ScHS in P42mc
functional: r2SCAN
e-ph coupling parameter for 0.1 doped holes per atom using the r²SCAN functional: 0.68
logarithmic average phonon frequency ω_log at 0.1 holes per atom in r2SCAN: 32.3 meV
anisotropic Tc at a doping of 0.1 holes per atom (r2SCAN): 11.4 K
SC transition temperature (r2SCAN, hole-doped, 0.1 h⁺/atom): 11.3 K